Formula & System & Method & Remark & Result \\
\hline
gaseous HOCHCH2OH & - & ωB97M-V//ωB97X-D3(BJ) & not checked against measurements & adiabatic EA with the anion optimized to a complex of weakly interacting fragments 2.63 eV \\
gaseous TiHCl & name: chlorohydridotitanium & B2GP-PLYP-D3(BJ)//ωB97X-D3(BJ) & not checked against measurements; a ground state's spin is unsure & adiabatic electron affinity (AEA) 0.83 eV; vertical detachment energy (VDE) of the anion 0.97 eV \\